First-principles data

| formula | space group | system | functional | 300 K Seebeck coefficient when doped to 1e+18 carriers per cubic centimeter [μV K⁻¹] | 300 K Seebeck coefficient when doped to 1e+19 carriers per cubic centimeter [μV K⁻¹] | 300 K Seebeck coefficient when doped to 1e+20 carriers per cubic centimeter [μV K⁻¹] | 300 K Seebeck coefficient when doped to 1e+21 carriers per cubic centimeter [μV K⁻¹] |
|---|---|---|---|---|---|---|---|
| LaY₃B₄O₁₂ | R32, rhombohedral | CB electrons | HSE06+SOC | -413 | -222 | -71 | -51 |